r²SCAN+rVV10 predicts that trisilylamine adsorbed on bare rutile SnO2(110) (undissociated, 0.78 molecules/nm²) (remark: not checked against measurements; depends on the slab's thickness; at best metastable, as a reacted form is lower in r2SCAN+rVV10) has an energy of adsorption, negative when adsorption is favorable of -1.77 eV.

transition-state theory on rev-vdW-DF2//r²SCAN+rVV10 predicts that the reaction InCp → C5H4In* + H* (by C-H scission, on the surface's metal atoms; InCp = (cyclopentadienyl)indium) on clean TiN(100) (surface cell area 1.16 nm², p = 10 Pa) (remark: this method missed its lab check on sticking probabilities; assumes that the H is carried off; its electronic state is in doubt; with estimated vibrations) has a log10 of the net rate per site in s⁻¹ at 150 °C, for this reaction in the absence of competing ones of -11.4, a log10 of the net rate per site in s⁻¹ at 250 °C, for this reaction in the absence of competing ones of -9.2, a log10 of the net rate per site in s⁻¹ at 350 °C, for this reaction in the absence of competing ones of -7.6 and a log10 of the net rate per site in s⁻¹ at 450 °C, for this reaction in the absence of competing ones of -6.5.

rev-vdW-DF2//r²SCAN+rVV10 predicts that the etch reaction LaF3(s) + 3 H2(g) → LaH3(g) + 3 HF(g) of bulk LaF3 in P-3c1 (remark: only r2SCAN+rVV10 has a lab check's verdict) has an overall reaction energy, normalized per atom removed of 11.59 eV.

r2SCAN meta-GGA gives the iron–hydrogen complex (Fe_i–H_i) in silicon (charge +1, Cs symmetry, atom: the defect's H, with 2 Si as neighbours) a Si-H-Si angle of 101 deg.

harmonic transition-state theory on RPBE//rev-vdW-DF2 predicts that Co(CO)3(NO)* → Co(CO)2(NO)* + CO* on Si-terminated CoSi2(111) with 16.1 preadsorbed Si atoms/nm² (slab area 1.12 × 10⁻¹⁴ cm² per cell) (remark: the reactant is unbound in this method, so this means little) has a log10 k_f(200 °C) in s⁻¹ of 2.4, a log10 k_f(300 °C) in s⁻¹ of 4.3 and a log10 k_f(400 °C) in s⁻¹ of 5.7.

transition-state theory on rev-vdW-DF2//r²SCAN+rVV10 gives MoCl5 adsorbed on a full inhibitor layer of trichloro(propyl)silane (bound by Si(nPr)Cl3 + H* → SiC3H7Cl2* + HCl; 2.7 per nm²), less one molecule per cell, on amorphous Al2O3 with 7.2 OH/nm² (surface cell area 1.11 nm², p = 10 Pa) (remark: not checked against measurements; one patch of a glass that a learned potential made; the slab has a lower form; with estimated vibrations) a log10 of the equilibrium fractional coverage by the intact molecule at 400 °C, ignoring reactions of -5.7.

PBE0-D3(BJ)//ωB97X-D3(BJ) gives the CO⁺ + RuF2(CO) + 2e⁻ fragmentation channel of gas-phase RuF2(CO)2 under electron impact (remark: not checked against measurements; a ground state's spin is unsure) a 0 K thermochemical threshold energy of 15.37 eV.

r²SCAN molecular dynamics predicts that the C primary knock-on atom (PKA) in silicon carbide in F-43m, cubic (184-atom cell, T = 0 K, struck atom bound to 4 Si atoms, initial momentum tilted about 3° from [-1-1-1] and 3° from the direction of a bonding partner, Si atom 1.9 Å forward along the recoil axis at a lateral offset of 0.1 Å) (remark: not checked against measurements) has a TDE for any surviving defect of 44.8 eV and an E_d (Frenkel defect, not necessarily of the primary knock-on atom) of 44.8 eV.

r²SCAN+rVV10 gives F2 adsorbed on the clean Co(0001) surface (coverage 1.19 per nm², reacted: split into 2 × F (on Co), 1 F-F bond opened) a nonlocal vdW term of the adsorption energy of -0.17 eV.

binary-encounter-Bethe (BEB) theory on Hartree-Fock orbitals with an ωB97M-V threshold gives gaseous ScI2(OH) (name: hydroxodiiodoscandium) (remark: not checked against measurements; Hartree-Fock's electronic state may differ from DFT's) a total electron impact ionisation cross-section at 70 eV of 15.3 Å², a total electron impact ionisation cross-section at 100 eV of 14.2 Å², a total electron impact ionisation cross-section at 200 eV of 10.7 Å², a total electron impact ionisation cross-section at 500 eV of 6.05 Å² and a total electron impact ionisation cross-section at 1000 eV of 3.62 Å².

PBEsol (partly with r²SCAN force constants) + T-matrix and Boltzmann transport predicts that an arsenic interstitial (As_i) in magnesia (charge state +3, free-carrier scattering neglected) (remark: the same calculation in r2SCAN missed its lab check on dopants that give free carriers; the defect's scattering is probably a little low) has a defect density threshold for 10% suppression of κ_ph at T = 300 K of 9.4e+18 per cm³ and a defect density threshold for 50% suppression of κ_ph at T = 300 K of 1.2e+20 per cm³.

GGA-PBEsol gives a cluster of 3 Ag atoms on a single layer of 1T-HfS2 (not reacted with the substrate) (remark: the same calculation in r2SCAN+rVV10 missed its lab check) an energy of the heaped or upright form less the flat-lying form of -0.44 eV.

RPBE on rescaled r²SCAN geometries gives a freestanding 1.17 nm (001) film of molybdenum disilicide in I4/mmm, tetragonal (slab of 9 atomic layers cleaved to leave Si 1.29 Å above the underlying Mo plane on each face, upper face carrying an ordered array of 9.7 O adatoms per nm²) (remark: this method missed its lab check on elements' work functions; partly reconstructed from the ideal cut) a (Φ_top + Φ_bottom)/2 of 4.66 eV.

rev-vdW-DF2 gives rhodium silicide in Pnma, orthorhombic a minimum Rh-Rh distance of 2.851 Å, a shortest Rh-Si interatomic distance of 2.422 Å and a minimum Si-Si distance of 2.687 Å.

LDA on r²SCAN+rVV10 geometries gives a free-standing (110) film of 8 cation layers cut from polar orthorhombic (Pca21) HfO2 (polar axis c, with 1 H2O taken up on each face per 36 Å² cell) (remark: not checked against measurements) an energy with respect to the bulk monoclinic (P21/c) phase and isolated H2O at 0 K of 281.7 meV per cation and a polymorph energy of the bulk from which the slab was cut, measured from the monoclinic (P21/c) bulk of 48.6 meV per cation.

optB88-vdW//r²SCAN+rVV10 gives the reaction O-H* + HfCpCl3 → O-Hf(C5H5)Cl2* + HCl (HfCpCl3 = trichloro(cyclopentadienyl)hafnium) on amorphous Ta2O5 with 4.7 OH/nm² (1.27 nm² of surface per supercell) (remark: r2SCAN+rVV10 missed its lab check on barriers; one patch of a glass that a learned potential made; other bonds change too; the slab has a lower form) an apparent activation energy relative to the separated reactants of -1.14 eV.

GGA-PBEsol predicts that Nb randomly substituted for Si in niobium disilicide in P6222, hexagonal (c = 12.2/100 per lattice site, or 18% relative to Si sites only) has a typical nearest-neighbour Nb–Nb separation of 2.76 Å, a typical shortest Nb–Si distance for each Nb atom of 2.62 Å and a typical nearest-neighbour Si–Si separation of 2.59 Å.

RPBE ΔSCF on r²SCAN+rVV10 geometries predicts that a C atom (in C2H6FSi; bonded to 3 H and Si; one of 2 alike) of reacted SiMe3F (split into C2H6FSi (on Ru) and CH3 (on Ru)) on clean RuAl(110) (adsorbate coverage of 1.00 per nm²) (remark: its lab check passed, but had no case like this; other products may be lower) has a C 1s core-level binding energy (CLBE, Fermi-level reference, aligned to one measured peak) of 283.73 eV.

ωB97M-V/SMD//B3LYP-D4 gives the second intermediate in the aqueous cleavage of the Si-N bond of Si(NH2)2(OH)-NHSiH3 (a cluster model of silicon nitride) by acetic acid (3 further explicit waters, etchant at 1 mol/L, associative path; at this point: adduct) a Si–N(leaving group) Wiberg bond index of 0.75, a net atomic charge of the silicon centre from intrinsic atomic orbitals of 1.77 e and an IAO charge on the leaving N of -1.18 e.

r²SCAN+rVV10 predicts that the reaction Si-C + H2 → Si-H + H-C of one molecule with one Si-C bond in amorphous SiBCN containing 8 atomic percent hydrogen (modeled as Si28B24N54C8H10) (attack on Si bonded to 3 N and 1 C, at one 1.82 Å bond chosen for a low-energy TS, the leaving C linked to 1 B and 2 Si with angles of 106° and 133° to that bond) (remark: barely checked against measurements; the glass is a bond-switching model; other bonds change too; this glass's gap and easiest reactions may be those of defects; probably about 0.2 eV too low, to judge by coupled cluster on molecules; the attacked bond doesn't fully break; counted from a lower form of the glass) has a transition-state energy relative to the gas-phase molecule and pristine glass of 1.35 eV.

rev-vdW-DF2 gives Ti/1H-NbS2 free-standing monolayer with one S2 double vacancy, both S atoms of a column removed (one Ti atom) (remark: the same calculation in r2SCAN+rVV10 missed its lab check; a lower state that displaces an atom of the sheet isn't counted) an E_bind at the most favourable binding site, free-atom reference, positive when bound of 6.25 eV, a ΔE at the most stable site vs. bulk Ti of -0.87 eV and an energy change from an adatom on the pristine sheet to the most stable site of 0.80 eV.

LAK + Landauer transport predicts that C at the asymmetric 52.2° grain boundary (3 -4 0)/(2 -11 10) (Σ75) in fcc Cu (lowest arrangement found, 2.09 solute atoms per nm²) (remark: the same calculation in r2SCAN missed its lab check on pure metals' clean boundaries; may depend on the cell's size; may not be converged) has a solute-induced increase in specific grain boundary resistance of 0.113 fΩ m², a specific resistance of 0.315 fΩ m², a mean reflection coefficient for electrons of 26.9 % and a Landauer conductance per unit cross-sectional area of 0.8530 ×10¹⁵ S/m².

r2SCAN meta-GGA gives interstitial Ag in beta-Si3N4 in P63/m (net spin 0 μB at charge +1 and 1 μB at charge 0) (remark: such values missed their lab check) a relaxation energy in charge state +1, from the equilibrium geometry of charge state 0 of 0.85 eV, a HR factor, q = +1, starting at the q = 0 geometry of 12, a 1D effective phonon energy ħΩ, charge +1, +1/0 CCD of 62 meV, a relaxation energy in charge state 0, from the equilibrium geometry of charge state +1 of 0.79 eV, a HR factor, q = 0, starting at the q = +1 geometry of 11 and a 1D effective phonon energy ħΩ, charge 0, +1/0 CCD of 59 meV.

RPBE on r²SCAN geometries gives cobalt hopping between interstitial positions in molybdenum phosphide in P-6m2, hexagonal (remark: not checked against measurements) an E_m along [001] of 1.79 eV, an upper bound on the migration barrier for three-dimensional diffusion of 3.31 eV and a formation energy of the highest transition state for Co migration, referenced to bulk Co of 4.17 eV.

LAK on r²SCAN geometries predicts that an O atom (neighbours Ga at 1.85 Å (which has 4 O), Zn at 2.04 Å (5 O), In at 2.22 Å (5 O), Zn at 2.37 Å (5 O); 3.62 Å from the defect) at an O vacancy holding one H (charge -1; as H on metal; the missing O was bonded to 3 In and 1 Zn; nearest metals Zn at 1.7 Å, In at 2.0 Å, In at 2.3 Å, In at 2.3 Å and Zn at 3.0 Å) in non-crystalline InGaZnO4 (remark: such values missed their lab check; a learned potential made the glass; it may ionize in a larger cell; metals trap two of the electrons, and in HSE06 such forms are almost never as stable as charge +1) has a nuclear quadrupole coupling constant C_Q of ¹⁷O of 3.28 MHz and an asymmetry parameter of the nuclear quadrupole interaction of 0.82.

GGA-PBEsol predicts that the band of the C-O stretch of CO bonded to Mo (the higher in wavenumber of 2 such; one mode per cell) at the reacting site after the step Mo(CO)6 → Mo(CO)5* + CO on α-cristobalite SiO2(101) surface with 4.9 single silanol groups per nm² (computational cell 1.6 nm² in area) (remark: not checked against measurements; the product may have lower forms) has an I_IR per cell (E ⊥ surface) of 70 km/mol.

r²SCAN+rVV10 predicts that ZrO2 (T phase, P42/nmc symmetry) (in-plane lattice fixed to the polar phase's (111) plane at +2% biaxial strain, most stable orientation of this phase) has a mass density of 5.971 g/cc and an effective frequency of the polar lattice vibrations of 161 cm-1.

DD-PBE0 on HSE06 geometries gives the boron–vacancy complex (B_Si–V_Si) in zinc-blende Si0.5Ge0.5 (an ordered alloy, charge -1, spin 1, about Cs symmetry, nucleus: Si with 4 Ge at 2.40 to 2.43 Å, 5.74 Å from the atom with the most spin, mean of 2 alike) (remark: the isotropic part lacks core polarization) an isotropic hyperfine constant a(²⁹Si) of -12.2 MHz and an anisotropic ²⁹Si hyperfine constant b (A∥ = a + 2b) of -3.11 MHz.

CCSD(T)//ωB97X-D3(BJ) predicts that gaseous Ni(C2H4)(CO) (name: carbonyl(ethylene)nickel) (remark: not checked against measurements) has a vertical electron affinity (VEA) of 0.22 eV.

r²SCAN+rVV10 with HSE06 band edges predicts that a molybdenum interstitial (Mo_i) in tellurantimony (antimony tritelluride) (each chemical potential set to the energy per atom of the pure element) (remark: an unsure finite-size correction; a lower state may be missing; not checked against measurements) has a defect formation energy E^f for a mid-gap Fermi level of 1.98 eV and a most stable charge state with the Fermi level at midgap of 2 e.

rev-vdW-DF2 on r²SCAN+rVV10 geometries predicts that one Ar atom in a-C:H network whose H atomic fraction is 36% (represented by C96H54) (remark: not checked against measurements; the glass is a bond-switching model) has a permeation energy barrier ΔE_perm (top of the easiest pathway through the glass, with the free gas as zero), median value for 5 cells of 2.11 eV and a median diffusion activation energy E_D (5 cells, maximum along the most favourable pathway through the glass, measured from the most stable site) of 2.10 eV.

detailed balance with unit sticking on rev-vdW-DF2 predicts that AlH(CH3)Cl on Al/Rh-terminated RhAl(110) (remark: this method missed its lab check on binding energies) has a log10 k_des (s⁻¹) at 200 °C of -10.2, a log10 k_des (s⁻¹) at 300 °C of -5.5 and a log10 k_des (s⁻¹) at 400 °C of -2.2.